Calculated properties

Crystal; Symmetry; System; Method; Remark; Result
rock-salt NbC; Fm-3m; Ba substituting for Nb, 1 in 16; r2SCAN; -; "unit-cell edge length a 4.554 Å; average distance from the impurity site to the 6 nearest atoms 2.459 Å; volume change per atom 4.984 %"
Ti3Ni4; R-3; Pb_Ti defect, 1 in 12; BEEF-vdW; doubtful: it includes the strain energy of another functional's geometry; substitution energy 1.51 eV
Sc2Pt2Ga3Al; Cm; -; SevenNet-0 (machine-learned potential); without LO-TO splitting; maximum zone-center phonon frequency (no LO-TO splitting) 296 cm⁻¹
ordered Ge0.4Si0.6; I4_1; B_Si defect (next to 1 Ge and 3 Si), 1 in 24; r2SCAN+SOC; doubtful: it includes the strain energy of another functional's geometry; substitution energy 0.81 eV
TaMoN; P4/nmm; Mg_Mo defect, 1 in 8; r2SCAN; -; substitution energy 1.75 eV
ScGa2AlN4; Pm; Hf_Sc defect, 1 in 4; PBEsol; doubtful; "cell spin magnetic moment 0.512 Bohr magnetons; largest local magnetic moment (spin contribution) 0.068 Bohr magnetons"
FrMnF3; Pm-3m; Cu_Mn defect, 1 in 6; MGGAC; -; "cell spin magnetic moment 3.97 Bohr magnetons; largest local magnetic moment (spin contribution) 4.648 Bohr magnetons"
HfZrSnN; P-6m2; neutral Hf vacancy, 32-atom cell; r2SCAN+SOC; -; electronic DOS in a window of about ±0.4 eV centered on the Fermi energy 0.389 states/eV per atom